Calculated properties

Q: What does r²SCAN+U give for inverse spinel copper ferrite [#74]?
A: The mean Bader basin volume V_Bader of Cu is 8.8 Å³, the mean Bader basin volume V_Bader of Fe is 8.5 Å³ and the mean Bader basin volume V_Bader of O is 12.1 Å³.

Task: estimate the DFT-HSE06 result for hexagonal Pd2SnTe [#187].
Answer: calculated band gap 0.00 eV

Task: estimate the DFT-r2SCAN result for LaMg4Ni2 [P42/mnm].
Answer: Mg quadrupolar coupling constant CQ (absolute value) 6.71 MHz, maximum magnesium nuclear quadrupole resonance (NQR) frequency 1.93 MHz, principal EFG component Vzz at the Ni site -3.75 ×10²¹ V/m², asymmetry parameter η of the Ni EFG tensor 0.59, Ni quadrupolar coupling constant CQ (absolute value) 14.7 MHz and maximum nickel nuclear quadrupole resonance (NQR) frequency 7.76 MHz

Q: What does DFT-r2SCAN give for monoclinic SmTbEr2N4 [#10]?
A: The formation energy is -1.95 eV atom⁻¹.

Task: estimate the DFT-r2SCAN result for hexagonal La2Pd2SbP [#187].
Answer: reflectivity at 450 nm 38 %, reflectivity at 550 nm 46 %, reflectivity at 633 nm 48 % and reflectivity at 650 nm 49 %

Q: What does r²SCAN+rVV10 give for tetragonal Mg2AuAlSe4 [#121]?
A: The calculated density is 4.90 g cm⁻³.

Task: estimate the DFT-r2SCAN result for Cs2SrNb2O7 [C2/m].
Answer: first-neighbor distance r(Nb–O) 1.85 Å, first-neighbor distance r(Sr–O) 2.76 Å and first-neighbor distance r(Cs–O) 2.90 Å

Q: What does DFT-r2SCAN give for alpha-MgPd3 [I4/mmm]?
A: The number of electrons in occupied 4d states per Pd atom is 9.5 and the palladium 4d band centre (filled states only, Fermi level at zero) is -2.51 eV.